Calculated properties

[r2SCAN] a-Hf-Al-O-N (cation ratio Hf:Al = 71:29, N/(N+O) = 0.33) (remark: a learned potential made the glass): static relative permittivity εr = 24.3
[r2SCAN] amorphous Hf75Sc25 oxide (remark: a learned potential made the glass): static relative permittivity εr = 18.9